Simulation summary

According to HISS, NbSn3S8 (P-3m1) has a calculated band gap of 0.00 eV.
At the r²SCAN level, TiCu3LiTe4 (#215) (ε_biax = +3% in the (111) plane) shows an energy relative to the unstrained cell of 8.926 meV/atom and a mean in-plane stress, positive in tension of 1.863 GPa.